Co2BiO6 [P-31m, No. 162] by PET-OMat-S (machine-learned potential) => G_H 72.29 GPa, polycrystalline Young's modulus (Hill) 181.4 GPa, single-crystal elastic constant C11 257.1 GPa, single-crystal elastic constant C12 101.2 GPa, single-crystal elastic constant C13 75.29 GPa, single-crystal elastic constant C33 146.0 GPa
Mg4Pd3Au [R-3m], neutral Pd vacancy (site 2 of 2), 32-atom cell by HSE06 => near-Fermi-level density of states (DOS, window half-width ≈ 0.4 eV) 0.303 states/eV per atom
KLi2LuSb2 [P-3m1], (11-20) surface, 6.9 Å film by PBEsol => IP 3.63 eV
Sc3As2 [Pnma, No. 62], Zn_{As} (7-fold site), 1/16 substitution by PBEsol => near-Fermi-level density of states (DOS, window half-width ≈ 0.4 eV) 0.842 states/eV per atom
SrAg5 [F-43m], neutral Ag vacancy (16-fold site), 24-atom cell, Ag-rich by N12 (remark: doubtful: it includes the strain energy of another functional's geometry) => energy of formation 0.88 eV
(110)-oriented LaInOSe2 surface [Aem2, No. 39], film thickness 5.3 Å by r2SCAN => calculated smallest direct gap 2.354 eV
(010)-oriented TiTe surface [Pnma, No. 62], film thickness 11.0 Å by r2SCAN => workfunction 4.05 eV
(001)-oriented MgGaAs surface [C2, No. 5], film thickness 7.5 Å by PBEsol => workfunction 3.30 eV
MgAl2Se4 [P-42m], neutral Se-on-Mg antisite, 28-atom cell, from the pure elements by SCAN (remark: doubtful: it includes the strain energy of another functional's geometry) => energy of formation 4.24 eV
(001)-oriented Pb2SeO4F2 surface [C2/c, No. 15], film thickness 8.3 Å by HISS => IP 7.63 eV
(100)-oriented Sr3GeO surface [Pnma, No. 62], film thickness 3.5 Å by PBEsol => IP 2.57 eV
Cr2Ru [Fd-3m, No. 227], V_{Cr}[0], 24-atom supercell by PBEsol => near-Fermi-level density of states (DOS, window half-width ≈ 0.4 eV) 0.951 states/eV per atom
Ir2CoNi, (100) film, about 7 Å thick, with Pt for the outermost Co by PBEsol => mean NN distance 2.544 angstrom, thickness between the outermost atoms 5.762 angstrom, nearest-neighbour separation between a substitutional atom and the host film 2.656 angstrom
(11-20)-oriented KBiSTe surface [R3m, No. 160], film thickness 4.3 Å by r2SCAN => E_vac − E_CBM 2.43 eV
TaNbAs2 [Pc, No. 7] by PET-MAD-S 1.6 (machine-learned potential) => formation energy from the elements -0.71 eV atom⁻¹
BiSbSe2Te [P-1], I substituting for Se (next to 2 Bi and 1 Sb), 1 in 12 by PBEsol+D3(BJ) (remark: doubtful: it includes the strain energy of another functional's geometry) => substitution energy -0.18 eV
HgPb2Br4 [C2/m], (001) surface, 21.7 Å film by SOGGA => calculated VBM–CBM gap 1.89 eV
AsSe2 [C2/m, No. 12], two-dimensional (2D) nanosheet, layer count 1 by optB88-vdW => electron effective mass 0.39 m0
Mg2Au9Ag [P4/mmm, No. 123], Pb_{Mg}, 1/4 substitution by rev-vdW-DF2 => near-Fermi-level density of states (DOS, window half-width ≈ 0.4 eV) 0.316 states/eV per atom
(100)-oriented K2LiScCl6 surface [I4/m, No. 87], film thickness 3.4 Å by r2SCAN+rVV10 => E_vac − E_CBM 4.20 eV
(100)-oriented RhCoP surface [P4/nmm, No. 129], film thickness 8.8 Å by HSE06 => near-Fermi-level density of states (DOS, window half-width ≈ 0.2 eV) 0.486 states/eV per atom
(11-20)-oriented VZrCN surface [R-3m, No. 166], film thickness 6.2 Å by r2SCAN => workfunction 3.37 eV
TiAgAl2 [I-4m2] by MACE-MPA-0 (machine-learned potential) => V/N 16.2 A^3/atom
(110)-oriented HfZrAuAg surface [P4mm, No. 99], film thickness 9.8 Å by r2SCAN => workfunction 4.27 eV